Simulation summary

r²SCAN gives an O atom (bonded to 2 Ga and 1 Zn; 2.40 Å from the defect) at interstitial H (charge +1; as a hydroxyl; nearest metals Ga at 2.5 Å, In at 2.8 Å, In at 2.9 Å, In at 3.0 Å and In at 3.0 Å) in amorphous InGaZnO4 of low density (4.75 g/cm³) (remark: such values missed their lab check; a learned potential made the glass; includes a lasting rearrangement of the glass) a ¹⁷O quadrupole coupling C_Q (eQV_zz/h) of 5.30 MHz and a quadrupolar asymmetry parameter η_Q of 0.54.